Compound	Space group	System	Functional	Remark	Formation energy [eV/atom]	observed
In2B2PSb3	P-4m2	-	PET-OMat-S (machine-learned potential)	-	0.3	-
SnSe (tin monoselenide)	P6_3/mmc	-	hybrid DFT (HSE06)	doubtful: it includes the strain energy of another functional's geometry	-0.3	SnSe (Pnma): formation enthalpy -88.7 kJ/mol (298.15 K)
AgYO2	P6_3/mmc	-	MACE-MPA-0 (machine-learned potential)	-	-2.4	-
SrZnF4	Cmcm	-	hybrid DFT (HSE06)	-	-3.2	-
Sn3P2Se6	P-3	-	DFT-PBEsol	-	-0.2	-
SnZr4Te10	C2/m	-	r2SCAN+D3(BJ)	-	-0.9	-
ScTi3P2	I4mm	-	DFT (r2SCAN)	-	-1.2	-
Y4Li4Se3STe4	Pm	-	hybrid DFT (HSE06)	-	-1.7	-
TiSCl	C2/m	-	rev-vdW-DF2	-	-1.6	-
Sr2Bi2S7	Imma	-	DFT-PBEsol	-	-0.8	-
Ta6Al2HfC6	Immm	-	PET-MAD-S 1.6 (machine-learned potential)	-	-0.5	-
Fe2Mn4GeSi	P-4m2	-	DFT (LDA)	doubtful: it includes the strain energy of another functional's geometry	-0.3	-
W4Se6TeS	P1	-	rev-vdW-DF2	doubtful: it includes the strain energy of another functional's geometry	-0.4	-
ZrPdCoSi2	F222	F222 order	hybrid DFT (HSE06)	doubtful: it includes the strain energy of another functional's geometry	-0.7	-
C18H8N4O2	C2/m	-	rVV10	-	-0.1	-
Cu2CrI6	R3	-	r2SCAN+rVV10	-	-0.6	-
AlPdNi2	P4/mmm	-	DFT-PBEsol	-	-0.5	-
Zr4Ba4O11	Amm2	-	DFT (r2SCAN)	-	-3.5	-
Ti3Ir2NiPb2Si	Amm2	-	SevenNet-l3i5 (machine-learned potential)	-	-0.5	-
Ta5Cr4Co	P4/mmm	-	PET-OMat-S (machine-learned potential)	-	-0.1	-
HfAg3NaS4	P-43m	-	SOGGA11	-	-0.8	-
Ta2Ru4NiIr	P4/mmm	-	TM	doubtful: it includes the strain energy of another functional's geometry	-0.3	-
Hg4MgS4Se	Imm2	-	vdW-DF3-opt2	-	-0.5	-
SiTe2 (silicon ditelluride)	I4/mcm	-	WC	doubtful: it includes the strain energy of another functional's geometry	0.3	-